{"formula": "amorphous InGaZnO4 quenched at 3 K/ps", "case": "Ga atom (bonded to 4 O; 2.97 Å from the defect) at an O vacancy holding one H (charge +1; as H on metal; the missing O was bonded to 2 In and 1 Zn; nearest metals Zn at 2.1 Å, In at 2.1 Å, In at 2.1 Å, Ga at 3.0 Å and Zn at 3.5 Å)", "xc": "HSE06 on r²SCAN geometries", "remark": "such values missed their lab check; a learned potential made the glass; the sign means little, as η is near 1", "⁷¹Ga quadrupolar coupling constant C_Q [MHz]": -19.3}
{"formula": "a-Ga2O3", "case": "Ga atom (bonded to 5 O at 1.88 to 2.05 Å) (the lower in coupling of 2 such), defect-free, quenched sample 3", "xc": "r²SCAN with semicore states", "remark": "such values missed their lab check; a learned potential made the glass", "⁷¹Ga quadrupolar coupling constant C_Q [MHz]": -14.6}